Simulation summary

Q: What does EAM (force field) give for the (11-20) surface of TiAl (space group #187) (7.2 Å thick film)?
A: The E_surf is 1.3 J m-2.